ordered AgTa<sub>0.5</sub>Nb<sub>0.5</sub>O<sub>3</sub> in C2 | r2SCAN meta-GGA | mean distance d<sub>avg</sub> of the 4 nearest atoms from the Ag site: 2.573 Å
Ag2GaAlO4 in Pc | DFT (PBEsol) | mean distance d<sub>avg</sub> of the 4 nearest atoms from the Ag site: 2.361 Å